| compound | case | theory | remark | base-10 logarithm of the reaction probability per incident gas molecule at 300 °C, if not blocked by the layer |
|---|---|---|---|---|
| Si2H6(a) → SiH3SiH2(a) + H(a) on the Mo(110) surface with a preadsorbed oxygen density of 8.0 atoms/nm² | supercell area of 1.12 nm² | harmonic transition-state theory on optB88-vdW//rev-vdW-DF2 | the same calculation in rev-vdW-DF2 missed its lab check on clean surfaces' barriers; the layer rearranges into a higher form than its reference, and a lower one may exist | 0.0 |